DFT results

[r2SCAN] Ag2Sb [C2/c]: bulk modulus = 74 GPa
[LDA] HfScZn₂ [Fm3̄m]: lowest optical phonon at the zone centre (negative if imaginary) = 145.5 cm⁻¹
[PET-OMAD-S (machine-learned potential)] TiV₂Ga₃ [Cmmm], +2.4% [010] uniaxial strain (remark: without LO-TO splitting): highest zone-center phonon frequency = 307 cm⁻¹
[evGW0@r2SCAN] CsLiI₂ [P4/nmm], uniaxially strained by +3% along [001], zero transverse strain: calculated band gap = 5.8 eV
[LDA] ScYPtGa [Amm2]: volume = 20 Å³ per atom
[PBEsol] MgCd₂Zn₂S₅ [R3m]: volume = 22 Å³ per atom
[PET-OMAD-S (machine-learned potential)] InGaAl2N4 [Amm2]: volume = 12 Å³ per atom
[PBEsol] Na₂BaSrBi₂ [P4̄m2]: hole mass (harmonic mean over directions) = 0.942 m_e, shear modulus (Hill average) = 10.27 GPa, Young's modulus (Hill average) = 26.75 GPa, elastic constant C11 = 36.30 GPa, elastic constant C12 = 17.13 GPa